{"formula": "Ba₃Ge₂N₂", "sg": "#11", "xc": "DFT-r2SCAN", "electron-phonon resistivity at 300 K [μΩ-cm]": 65.0}
{"formula": "SrCrP₂O₇", "sg": "#14", "case": "for T = 300 K", "xc": "r2SCAN+U", "third- to second-order force ratio F3/F2 in percent at classical thermal displacements": 13, "percentage contribution of four-phonon processes to the scattering of heat-carrying phonons": 8, "percentage of κ_lat carried by phonon coherences": 17}
{"formula": "RbNiBr₃ (rubidium nickel tribromide)", "sg": "#194", "xc": "r2SCAN+U+rVV10", "net spin moment [μB/atom]": 0.00}
{"formula": "MgZrN2", "sg": "Pnma", "case": "electrons", "xc": "r2SCAN+SOC", "S (300 K, doping 1e+18 cm⁻³) [uV/K]": -504, "S (300 K, doping 1e+19 cm⁻³) [uV/K]": -308, "S (300 K, doping 1e+20 cm⁻³) [uV/K]": -128, "S (300 K, doping 1e+21 cm⁻³) [uV/K]": -32}